First-principles data

interstitial F at the Al₃Sc(111)/N-terminated WC-type TaN(0001) interface, one solute atom per 0.87 nm², with TaN strained -1.6% and -1.6% to fit a 1:4 surface-cell match at 0° rotation; DFT (PBEsol) (remark: not checked against measurements; an idealized interface, with no sites tried inside the TaN); minimum segregation energy over all sites, referenced to an interstitial site in bulk Al₃Sc (negative = attractive): -0.98 eV